{"formula": "Pd13Ti3", "sg": "No. 187", "xc": "EAM (force field)", "incompressibility [GPa]": 155}
{"formula": "WGe2", "sg": "I4/mmm", "xc": "DFT-PBEsol", "formation energy per atom [eV atom⁻¹]": 0.0}
{"formula": "Cu4FeHf", "sg": "No. 216", "xc": "BLYP", "density of states within about 0.2 eV of the Fermi energy [states/eV per atom]": 1.290, "spin polarisation near the Fermi level [%]": -60.46, "maximum local spin moment [μB]": 2.075}
{"formula": "PbCo2Mn", "sg": "No. 225", "xc": "DFT-r2SCAN", "density of states within about 0.2 eV of the Fermi energy [states/eV per atom]": 0.656, "average electron speed at the Fermi level [10⁵ m/s]": 3.921, "spin polarisation near the Fermi level [%]": -25.96, "maximum local spin moment [μB]": 3.591}
{"formula": "ZnMg5S4TeSe", "sg": "No. 6", "xc": "mBJ", "calculated direct gap Eg,dir [eV]": 2.739}
{"formula": "UNi4Al", "sg": "F-43m", "case": "+1% biaxial strain in the (001) plane", "xc": "r²SCAN+rVV10", "density of states within about 0.2 eV of the Fermi energy [states/eV per atom]": 1.200, "energy difference ΔE with respect to the unstrained lattice [meV per atom]": 1.837, "mean in-plane stress σ∥ (positive = tensile) [GPa]": 2.163}
{"formula": "MnTe2", "sg": "No. 164", "xc": "DFT (LDA)", "net spin moment [μB per atom]": 1.0}
{"formula": "Mg2CdZnO4", "sg": "P3m1", "case": "-1.2% biaxial strain in the (0001) plane", "xc": "DFT-r2SCAN", "lowest zone-center optical phonon frequency (negative if imaginary) [1/cm]": 47.64}